DFT results

At the r²SCAN level, TaVN2 (space group P-6m2, #187) (at 3 GPa) shows a change in volume of -0.851 %.
According to rev-vdW-DF2, Sn2Si4C3Ge3 (space group P3m1, #156) (at 2 GPa) has a change in volume of -2.638 %.
According to PBE, AgCuCl2 (space group P3m1, #156) (at 4 GPa) has a change in volume of -9.811 %.
According to PBEsol, MnB2 (space group P6/mmm, #191) (at 15 GPa) has a change in volume of -5.173 %.
According to r²SCAN, Mo2Ru2CN3 (space group P3m1, #156) (at 8 GPa) has a change in volume of -3.184 %.
According to PBEsol, ordered Mg0.5Zn0.5O (space group R3m, #160) (at 2 GPa) has a change in volume of -1.451 %.
At the PBEsol level, MnS (space group P63/mmc) (at 7.5 GPa) shows a change in volume of -11.23 %.
According to PBE, Pb2GaVO6 (space group P4/mmm, #123) (at 8 GPa) has a change in volume of -4.469 %.
At the PBE level, ScCuS2 (space group P3m1, #156) (at 1.5 GPa) shows a change in volume of -1.689 %.
At the PBE level, KScNb2O6 (space group P4/mmm, #123) (at 15 GPa) shows a change in volume of -6.921 %.
According to PBE, stannite Cu2ZnGeSe4 (space group I-42m) (at 2 GPa) has a change in volume of -3.090 %.
According to PBEsol, 4H-SiC (at 9 GPa) has a change in volume of -3.708 %.
At the PBE+D3(BJ) level, Cu2SbBr (space group P3m1, #156) (at 2 GPa) shows a change in volume of -4.819 %.
According to r²SCAN, MgSr2TeO6 (space group P4/mmm, #123) (at 4 GPa) has a change in volume of -3.216 %.
At the PBEsol level, PbGeCSi (space group R3m) (at 16 GPa) shows a change in volume of -12.31 %.
According to PBEsol, TaSbO5 (space group I4mm) (at 2.5 GPa) has a change in volume of -2.007 %.